First-principles data

At the GGA-PBE level, CrNiNaF$_6$ [R3] shows a D$_{calc}$ of 3.57 g/cc, a decomposition energy ΔE$_d$ (compound minus competing phases) of 28 meV atom⁻¹ and a crystal binding energy relative to isolated atoms of 4.24 eV per atom.
According to r²SCAN, TmAgF4 [P4/nbm] has a D$_{calc}$ of 7.06 g/cc and a decomposition energy ΔE$_d$ (compound minus competing phases) of 14 meV atom⁻¹.
In experiments on SO3 (P21/c), the density is 2.42 g/cm³ (asbestos-like form). In experiments on SO3 (phase not stated), the cohesive energy is 1480.8 kJ/mol (298 K). At the r2SCAN+rVV10 level, beta-SO$_3$ shows a D$_{calc}$ of 2.48 g/cc and a crystal binding energy relative to isolated atoms of 4.04 eV per atom.
According to r²SCAN, perovskite VMnO$_3$ has a D$_{calc}$ of 5.21 g/cc, a crystal binding energy relative to isolated atoms of 5.64 eV per atom and a DOS at E$_F$ of 0.26 per eV per atom.
At the r²SCAN level, RbSnBr3 [Pnma] shows a D$_{calc}$ of 3.98 g/cc, a decomposition energy ΔE$_d$ (compound minus competing phases) of 13 meV atom⁻¹ and a crystal binding energy relative to isolated atoms of 2.92 eV per atom.
According to r²SCAN, CuGdBaTe$_3$ [Cmcm] has a D$_{calc}$ of 6.42 g/cc and a crystal binding energy relative to isolated atoms of 4.26 eV per atom.
At the r2SCAN+rVV10 level, V$_3$O [C2/m] shows a D$_{calc}$ of 6.40 g/cc, a decomposition energy ΔE$_d$ (compound minus competing phases) of 26 meV atom⁻¹, a crystal binding energy relative to isolated atoms of 5.58 eV per atom and a DOS at E$_F$ of 0.66 per eV per atom.
At the r²SCAN level, Ba2NiH5 [Pmn21] shows a D$_{calc}$ of 4.58 g/cc, a decomposition energy ΔE$_d$ (compound minus competing phases) of 0 meV atom⁻¹ and a crystal binding energy relative to isolated atoms of 3.08 eV per atom.
According to r²SCAN, Be7BAs3 [R3m] has a D$_{calc}$ of 3.69 g/cc, a decomposition energy ΔE$_d$ (compound minus competing phases) of 89 meV atom⁻¹, a crystal binding energy relative to isolated atoms of 3.81 eV per atom and a DOS at E$_F$ of 0.02 per eV per atom.
According to r2SCAN+U, Lu2CoMoO6 [P21/m] has a D$_{calc}$ of 8.67 g/cc and a decomposition energy ΔE$_d$ (compound minus competing phases) of 38 meV atom⁻¹.
At the r²SCAN level, TiMg$_3$BaN$_4$ [Cm] shows a D$_{calc}$ of 4.16 g/cc, a decomposition energy ΔE$_d$ (compound minus competing phases) of -11 meV atom⁻¹ and a crystal binding energy relative to isolated atoms of 4.65 eV per atom.
At the r²SCAN level, CsSi2BO6 [P1] shows a D$_{calc}$ of 3.65 g/cc and a crystal binding energy relative to isolated atoms of 6.10 eV per atom.
At the r²SCAN level, Al$_9$Ni$_2$Hf$_4$Sc$_4$ [P$\bar{6}$m2] (no spin) shows a D$_{calc}$ of 6.27 g/cc, a crystal binding energy relative to isolated atoms of 4.91 eV per atom and a DOS at E$_F$ of 0.83 per eV per atom.
According to r²SCAN, BaAl2Te4 [P4/nbm] has a D$_{calc}$ of 4.62 g/cc, a decomposition energy ΔE$_d$ (compound minus competing phases) of -71 meV atom⁻¹ and a crystal binding energy relative to isolated atoms of 3.70 eV per atom.
According to r²SCAN, U3ZrN4 [Pm-3m] has a D$_{calc}$ of 12.82 g/cc, a decomposition energy ΔE$_d$ (compound minus competing phases) of 41 meV atom⁻¹, a crystal binding energy relative to isolated atoms of 6.77 eV per atom and a DOS at E$_F$ of 0.63 per eV per atom.
According to r²SCAN, Ta$_2$EuRbO$_7$ [P4/mmm] has a D$_{calc}$ of 7.11 g/cc, a decomposition energy ΔE$_d$ (compound minus competing phases) of 54 meV atom⁻¹, a crystal binding energy relative to isolated atoms of 6.54 eV per atom and a DOS at E$_F$ of 0.16 per eV per atom.
According to r2SCAN+rVV10, At2ICl [Pm] has a D$_{calc}$ of 5.90 g/cc.
According to GGA-PBE, Zr$_6$SiSb$_2$ [P$\bar{6}$2m] has a D$_{calc}$ of 6.93 g/cc, a decomposition energy ΔE$_d$ (compound minus competing phases) of -36 meV atom⁻¹, a crystal binding energy relative to isolated atoms of 5.97 eV per atom and a DOS at E$_F$ of 0.36 per eV per atom.
According to r²SCAN, GaIrOsMn [F$\bar{4}$3m] has a D$_{calc}$ of 15.47 g/cc, a decomposition energy ΔE$_d$ (compound minus competing phases) of 59 meV atom⁻¹, a crystal binding energy relative to isolated atoms of 5.62 eV per atom and a DOS at E$_F$ of 0.49 per eV per atom.
According to r²SCAN, Al$_4$PtCe [Cmcm] has a D$_{calc}$ of 6.46 g/cc, a decomposition energy ΔE$_d$ (compound minus competing phases) of 30 meV atom⁻¹, a crystal binding energy relative to isolated atoms of 4.79 eV per atom and a DOS at E$_F$ of 0.47 per eV per atom.
At the r2SCAN+rVV10 level, CoPtS2Br2 [P-3m1] shows a D$_{calc}$ of 6.16 g/cc, a decomposition energy ΔE$_d$ (compound minus competing phases) of 18 meV atom⁻¹ and a crystal binding energy relative to isolated atoms of 3.89 eV per atom.
According to r2SCAN+rVV10, Al$_4$BiSe$_5$ [P1] has a D$_{calc}$ of 4.55 g/cc, a decomposition energy ΔE$_d$ (compound minus competing phases) of 37 meV atom⁻¹ and a crystal binding energy relative to isolated atoms of 3.89 eV per atom.
At the r2SCAN+rVV10 level, CrNbO4 [Pnc2] shows a D$_{calc}$ of 5.44 g/cc and a crystal binding energy relative to isolated atoms of 6.41 eV per atom.
At the r²SCAN level, TiPbF$_6$ [R$\bar{3}$] (no spin) shows a D$_{calc}$ of 5.91 g/cc and a crystal binding energy relative to isolated atoms of 4.88 eV per atom.
At the vdW-DF-cx level, ZrAs$_2$SeS$_4$ [C2] (no spin) shows a D$_{calc}$ of 4.04 g/cc.
In the lab, K3BP2 (monoclinic) shows a density of 1.802 g/cm³ (single crystal, X-ray density). According to r2SCAN+rVV10, K3BP2 [R-3m] has a D$_{calc}$ of 1.87 g/cc, a decomposition energy ΔE$_d$ (compound minus competing phases) of 23 meV atom⁻¹ and a crystal binding energy relative to isolated atoms of 3.22 eV per atom.
According to r2SCAN+U, CoCl$_3$ [R$\bar{3}$] has a D$_{calc}$ of 3.20 g/cc and a decomposition energy ΔE$_d$ (compound minus competing phases) of 94 meV atom⁻¹.
At the r²SCAN level, Zr$_2$CN [R$\bar{3}$m] shows a D$_{calc}$ of 6.88 g/cc, a crystal binding energy relative to isolated atoms of 7.47 eV per atom and a DOS at E$_F$ of 0.25 per eV per atom.
At the GGA-PBE level, Li13Si3 [Pm-3m] shows a D$_{calc}$ of 1.17 g/cc, a decomposition energy ΔE$_d$ (compound minus competing phases) of 32 meV atom⁻¹, a crystal binding energy relative to isolated atoms of 2.34 eV per atom and a DOS at E$_F$ of 0.28 per eV per atom.
According to r²SCAN, Be$_9$BO$_9$N [P3m1] has a D$_{calc}$ of 3.08 g/cc, a decomposition energy ΔE$_d$ (compound minus competing phases) of 39 meV atom⁻¹ and a crystal binding energy relative to isolated atoms of 6.32 eV per atom.
At the r²SCAN level, VCuSe$_2$ [I$\bar{4}$2d] shows a D$_{calc}$ of 5.15 g/cc, a decomposition energy ΔE$_d$ (compound minus competing phases) of 160 meV atom⁻¹ and a crystal binding energy relative to isolated atoms of 3.99 eV per atom.
At the r²SCAN level, TaAc$_2$LiO$_6$ [C2/m] shows a D$_{calc}$ of 9.20 g/cc and a crystal binding energy relative to isolated atoms of 6.75 eV per atom.